According to r²SCAN+rVV10, the reaction Si-O + HBr → Si-Br + H-O of one molecule with one Si-O bond in vitreous La2Si2O7 (attack on Si with 4 O ligands, at one bond of length 1.68 Å selected for a low TS, leaving O attached to 2 Si and 1 La at 115° and 122° relative to the bond) (remark: a learned potential made the glass) has a computed gamma-point energy gap of the simulation cell before exposure to the molecule of 4.51 eV.
At the HSE06 (partly with r²SCAN force constants) + T-matrix and Boltzmann transport level, Fe on Al's site in alpha-Al2O3 [R-3c] (charge +1, 2 unpaired electrons, no free-carrier scattering, 1e20 defects/cm³, averaged over directions) (remark: the same calculation in r2SCAN missed its lab check on dopants that give free carriers; the defect's scattering is probably a little low; leaves out scattering by the defect's spin or reorientation; the change in the bonds probably reaches beyond the atoms calculated) shows a κ_L reduction at room temperature of 12 % and an increase in thermal resistivity at room temperature of 3.5 m K/kW.
At the LAK on r²SCAN geometries level, a Zn atom (neighbours O at 1.83, 1.85 and 1.94 Å; nearest metal Zn at 2.86 Å; 2.7 Å from the defect) at an O vacancy (charge +2; the missing O was bonded to 1 Ga and 3 Zn; nearest metals Zn at 2.3 Å, Zn at 2.4 Å, Zn at 2.7 Å, Ga at 3.0 Å and Ga at 3.5 Å) in amorphous Ga-Zn oxide (Ga:Zn = 1:2) (remark: such values missed their lab check; a learned potential made the glass) shows a ⁶⁷Zn quadrupole coupling constant (C_Q) of 59.0 MHz and a quadrupolar asymmetry parameter η_Q of 0.36.
At the DFT-r2SCAN level, Sn on Zn's site with added H near the interface of amorphous Al2O3 on ZnO(11-20) (depth in ZnO = 2.3 Å, relative to interface 1) (remark: one site in one model; not checked against measurements) shows a H binding energy at fixed charge state q = +2 (free-atom reference, positive = bound) of 1.38 eV, an E_bind(H) (relative to the isolated atom, ε_F at the VBM of ZnO, positive if exothermic) of 3.17 eV, a H binding energy E_b (free-atom reference, positive if bound, E_F at ZnO midgap) of 2.55 eV and an E_bind(H) (isolated-atom reference, exothermic positive, E_F = E_CBM of ZnO) of 1.93 eV.
According to DFT-HSE06, Sn on Hf's site next to Y on Hf's site in monoclinic HfO2 [P21/c] (charge +1, spin 1, about C1 symmetry, nucleus: Y with 7 O at 2.20 to 2.38 Å, part of the defect, 2.25 Å from the atom with the most spin) has an atomic spin population (Voronoi partitioning) of 0.005 electrons, a p-projected spin magnetization within the atom's PAW sphere of 0.008 electrons and a f component of the site's PAW-sphere spin magnetisation of 0.002 electrons.
According to optB86b-vdW on r²SCAN geometries, a Ru dopant on a Si site in hexagonal Pd2Si [P-62m] (energetically preferred site among the inequivalent ones) has a μ(Ru) of 0 Bohr magnetons.
At the DFT-r2SCAN level, a Sb dopant on an Al site in tetragonal ordered In0.5Al0.5P [P-4m2] shows a r_min(Sb–P), charge state q = -1 of 2.59 Å and an antimony displacement from the lattice site in the -1 charge state of 0.66 Å.
According to binary-encounter-Bethe (BEB) theory on G0W0 levels//ωB97X-D3(BJ), gaseous ZnMe(NSi2H6) (name: (disilylamido)(methyl)zinc) (remark: not checked against measurements) has an electron energy E_max at peak ionization cross section of 72 eV.
At the optB86b-vdW on r²SCAN geometries level, Li migration by the vacancy mechanism in ScAl [Pm-3m] (on Al's site, paired with a vacancy of Al) (remark: not checked against measurements; the whole cell distorts, so it may depend on the cell's size; an upper bound; activation energies built on it missed their lab check) shows a barrier to long-range 3D migration of 2.63 eV and a highest transition-state energy among the impurity hops, referenced to the ground-state impurity–vacancy complex of 1.80 eV.
At the DFT-PBEsol level, the (11-21) symmetric tilt boundary of hcp ruthenium with tilt axis [1-100] (40-site bicrystal, 4.7 Å wide at its narrowest, GBs every 13 Å, 450 eV basis cutoff, strained along the GB normal at 0 K with lateral lattice constants fixed, ε = 0 at the pristine bicrystal length, positive = tensile) (remark: not fully relaxed) shows a normal stress at 13.5% strain of 25.1 GPa and a normal stress at 15% strain of 26.5 GPa.
According to DD-RSH-CAM, interstitial Al in ferroelectric LiNbO3 [R3c] (remark: a lower state may be missing; the guest may have taken a host atom's site; this method missed its lab check) has an E_c − ε(+2/+1) of 0.38 eV.
At the PBE0-D3(BJ)//ωB97X-D3(BJ) level, the Ir(Me-amd)(CO)2 + Si2H6 → Ir(Me-amd)(SiH3)2(CO)2 oxidative addition in the gas phase (Me-amd: N,N'-dimethylacetamidinate) (remark: the same calculation in ωB97M-V missed its lab check on transition metals' reaction enthalpies) shows a ΔH_r(T = 298 K) of -98.7 kJ mol⁻¹.
According to DFT-PBEsol, a rocksalt MgO/ZnO (001) superlattice (superlattice of 1 and 1 alternating cation planes, stress-free, P4/mmm, pseudocubic a ≤ b, clamped single domain at 0 K) (remark: not checked against measurements; r2SCAN+rVV10 misses the rise in permittivity seen in real (Be,Mg)O films) has an average static dielectric constant of 16.4, a static ε_r normal to the layers of 15.9, a static κ along the a axis of 16.6, a zero-frequency dielectric constant for E ∥ b of 16.6 and a static relative permittivity along the c axis of 15.9.
According to rev-vdW-DF2, CH3N(CH)CH3 adsorbed on Al/Cu-terminated θ-CuAl2(101) (remark: this method missed its lab check) has an E_form (ref. CH4(g), NH3(g), H2(g)) of 2.95 eV.
According to optB86b-vdW on r²SCAN geometries, Rh on Ta's site in Ta2N [P-31m] (remark: not checked against measurements) has a heat of solution of rhodium (references: bulk Rh and bulk Ta) of 2.12 eV.
At the DFT-PBEsol level, Mn_3 on the (101) surface of α-cristobalite SiO2 bearing 4.9 F atoms per nm² (lowest-energy geometry found, no chemical reaction with the support) (remark: the same calculation in r2SCAN+rVV10 missed its lab check) shows a cluster binding energy per atom vs. separated adatoms on the surface (positive = bound) of 1.29 eV and a mean adsorption energy per atom relative to free atoms (positive = exothermic) of 1.35 eV.
According to rev-vdW-DF2, Si/Ti-terminated TiSi(210) with N in a subsurface interstitial position (axes b < c < a, the most weakly bound atom of an adsorbed layer of 10.3 N atoms/nm² (10 per cell), with the others left on the surface, most stable site up to 2.15 Å deep) (remark: the layer reconstructs the surface, and other reconstructions may be lower) has a maximal host-lattice displacement u_max produced jointly by all N atoms in the cell of 1.78 Å and a host deformation energy E_def (per cell, all N atoms combined) of 8.07 eV.
According to RPBE//rev-vdW-DF2, the reaction HCOOH* → HCO* + OH* on Mo(110) precovered with 10.7 CO per nm² (1.12 nm² cell) (remark: the barrier may be too high, as the path starts above the reactants' lowest state; any barrier to entering the layer is left out) has an E_a,app (from the gas-phase reactant) of 1.96 eV.
According to r²SCAN+rVV10, the reaction Si-N-H* + Si2Cl6 → Si-N-Si(SiCl3)Cl2* + HCl (next cycle's ligand exchange; following N-H* + SiCl4 → N-SiCl3* + HCl and then N-SiCl3* + NH3 → N-SiCl2(NH2)* + HCl and then N-SiCl2(NH2)* + NH3 → N-SiCl(NH2)2* + HCl and then N-SiCl(NH2)2* + NH3 → N-Si(NH2)3* + HCl; the grafted Si is bonded to one NH of the surface; SiCl3 = trichlorosilyl) on β-Si3N4(0001) with 6.0 NH2 and 6.0 NH per nm² (1.50 nm² cell) has a μ_after − μ_before for the surface in this step (per cell, outward component, without any gaseous product) of -0.58 e Å.
According to DFT-r2SCAN, an O atom (bonded to 3 In and 1 Ga; 3.07 Å from the defect) at an O vacancy (charge 0; the missing O was bonded to 3 In and 1 Ga; nearest metals In at 1.7 Å, Ga at 1.8 Å, In at 2.2 Å, In at 2.6 Å and Ga at 3.0 Å) in amorphous In-Ga-O with In:Ga = 1:1 (remark: such values missed their lab check; a learned potential made the glass) has a C_Q (e²qQ/h) of ¹⁷O of 3.60 MHz and a quadrupolar asymmetry parameter η_Q of 0.72.
At the harmonic transition-state theory on rev-vdW-DF2 level, the reaction Rh(CH2CHCH2)(CO)2* + O* → Rh(CH2CHCH)(CO)2* + OH* on Rh(111) precovered with 7.9 O per nm² (supercell area of 1.01 nm²) (remark: this method missed its lab check on clean surfaces' barriers; the layer rearranges into a higher form than its reference, and a lower one may exist; the search may have missed a lower arrangement of the layer; may be too fast, as any rise to the separated fragments isn't counted) shows a log10(k_f/s⁻¹) at 200 °C, per site at unit coverages of -3.2, a log10(k_f/s⁻¹) at 300 °C, per site at unit coverages of -0.3 and a log10(k_f/s⁻¹) at 400 °C, per site at unit coverages of 1.7.
At the DFT-HSE06 level, V_O with added F near the a-ZrO2/a-Al2O3 interface (z = 0.1 Å into amorphous Al2O3, with z = 0 at interface 1) (remark: one site in one model; a nearby site is lower; a lower state of another sort isn't counted; not checked against measurements) shows a F binding energy at fixed charge state q = 0 (free-atom reference, positive = bound) of 6.42 eV.
According to ωB97M-V/C-PCM//B3LYP-D4, water-induced Ge–O bond scission in the SiGe-oxide model cluster Ge(OH)F2-OSiH3 in aqueous media (pure water, 3 explicit water molecules added, via the associative pathway) (remark: this method missed its lab check; in ωB97M-V/SMD it lies below a neighboring minimum, so is no barrier from that side) has a free energy of the third transition state (2 hydrogen transfers) relative to the isolated reactants at 25 °C of 18.3 kJ mol⁻¹ and a fourth transition-state free energy with respect to infinitely separated reactants (hydrogen transfer, 25 °C) of 14.7 kJ mol⁻¹.
At the DFT-r2SCAN level, a complex of one oxygen vacancy and 2 hydrogen atoms near the interface of SiO2 on the polar surfaces of GaN (amorphous SiO2 on GaN(0001) (Ga face), interface no. 1, 0.7 Å from the interface into the SiO2) (remark: one site in one model; not checked against measurements) shows a passivation reaction energy relative to H2 molecules, with the Fermi level at GaN midgap (negative if exothermic) of -1.45 eV.
At the HSE06 on r²SCAN geometries level, an O atom (neighbours In at 2.09 Å (which has 6 O), In at 2.09 Å (6 O), In at 2.11 Å (5 O); 3.87 Å from the defect) at an O vacancy holding one H (charge -1; as H on metal; the missing O was bonded to 3 In; nearest metals In at 1.7 Å, In at 1.9 Å, In at 2.2 Å, In at 3.3 Å and In at 3.7 Å) in amorphous-phase In2O3 (remark: such values missed their lab check; a learned potential made the glass; the structure isn't a minimum in HSE06; it may ionize in a larger cell; metals trap two of the electrons, and in HSE06 such forms are almost never as stable as charge +1; the sign means little, as η is near 1) shows a C_Q (e²qQ/h) of ¹⁷O of -1.66 MHz and a quadrupolar asymmetry parameter η_Q of 0.95.
At the ωB97M-V//ωB97X-D3(BJ) level, gaseous Se(NiPr2) (name: (diisopropylamido)selenium) (remark: not checked against measurements) shows an adiabatic electron affinity of 1.30 eV.
At the RPBE on rescaled r²SCAN geometries level, interstitial N in Mo3Si [Pm-3n] (most stable site, N next to 1 Si and 2 Mo, N taken from N2 gas) (remark: not checked against measurements) shows a dissolution energy neglecting zero-point vibrations of 2.60 eV and an impurity solution energy after r2SCAN zero-point correction of 2.64 eV.
At the optB88-vdW on rev-vdW-DF2 geometries level, an ordered monolayer of the amine C8H19N (R-NH2 → RNH2*, R = octyl) on bare AlN(10-10) (3.24 molecules per nm², 1 per cell) (remark: this kind of calculation missed its lab check; such changes were mostly too negative; protons moved, so the layer isn't quite the equation's product) shows a surface-dipole contribution to the work function change on coating (vacuum-level step, no band bending) of -0.34 eV.
According to r²SCAN with a full core hole, an O atom (neighbours Ga at 1.82 Å (which has 4 O), Zn at 1.96 Å (4 O), In at 2.12 Å (6 O)) in amorphous In-Ga-Zn-O (In:Ga:Zn = 2:1:3) (undefected host, quenched structure no. 7, broadening width 1 eV, energies corrected to reproduce the experimental peak in ZnO) (remark: not checked against measurements; a learned potential made the glass) has a cross section at the 1st of 3 maxima in the O K-edge NEXAFS spectrum of 0.95 Mb, an O K-edge XAS peak cross-section (peak 2 of 3) of 0.97 Mb and an O K-edge absorption cross section at the 3rd of 3 peaks of 0.54 Mb.
At the RPBE//r²SCAN+rVV10 level, the etch reaction CoO(s) + 2 HCl(g) + 2 PMe3(g) → CoCl2(PMe3)2(g) + H2O(g) of bulk crystalline CoO [Fm-3m] (remark: only r2SCAN+rVV10 has a lab check's verdict; another spin state is close in energy) shows a net reaction energy per atom removed of -2.60 eV.
At the r²SCAN+rVV10//rev-vdW-DF2 level, H_ad on the Si-terminated CoSi2(111) slab already carrying 5.4 Co adatoms per nm² (supercell area of 1.12 nm²) (remark: the same calculation in rev-vdW-DF2 missed its lab check on clean surfaces; may include the slab's own magnetism) shows a formation energy referenced to gas-phase H2 of -0.41 eV and a change in adsorbate binding energy from the clean surface (positive = weakened, negative = strengthened) of 0.09 eV.
At the transition-state theory with Eckart tunneling on ωB97M-V//ωB97X-D3(BJ) level, the gas-phase insertion pathway from Si(CH3)4 + SiCl2 to CH3Si(CH3)2SiCl2CH3 (remark: this method missed its lab check on rates; may be far slower at low pressure) shows a log10(k_∞/cm³ molecule⁻¹ s⁻¹) at 100 °C of -30.9, a log10(k_∞/cm³ molecule⁻¹ s⁻¹) at 200 °C of -27.6, a log10(k_∞/cm³ molecule⁻¹ s⁻¹) at 300 °C of -25.3 and a log10(k_∞/cm³ molecule⁻¹ s⁻¹) at 400 °C of -23.7.